r2SCAN predicts that Mg2Zn (130) (Ibam) has a vacuum work function of 3.80 eV. r²SCAN+rVV10 gives MgTiTa2Mo2O12 (Cmmm) a net spin moment of 0.00 μB per atom. r2SCAN predicts that KScHf3N5 (R3m) has a ΔH_f of -1.79 eV per atom. r2SCAN gives Sr3LuScO6 (511) (Cmcm) a surface formation energy of 1.00 J m⁻². r2SCAN predicts that YBiO2Cl2 (101) (Pmm2) has a surface formation energy of 0.43 J m⁻². r2SCAN gives HfB12 (Fm-3m) a γ (most stable face and termination) of 2.38 J m⁻² and a work function of the most stable termination of the lowest-energy surface of 4.50 eV. r2SCAN gives the (2-23) surface of Ag8CdAl6TcF32 (P-1) a surface formation energy of 0.47 J m⁻². r²SCAN+rVV10 gives Cs2Ag (10-13) (P-3m1) (remark: perhaps lowered by a distortion) a surface formation energy of 0.15 J m⁻². r²SCAN+rVV10 gives Ca4Zn2As2Te3 (01-12) (P-3m1) a surface formation energy of 0.62 J m⁻². r2SCAN gives Er4Lu3Pd4 (I4/mmm) a bulk modulus of 73 GPa. r2SCAN gives the neutral tin vacancy (V_Sn) in MgSnI4 (P21/m) a net magnetic moment of the vacancy supercell relative to the pristine supercell of 0.00 μB. r2SCAN gives Y3Al (Pm-3m) a net spin moment of 0.36 μB per atom.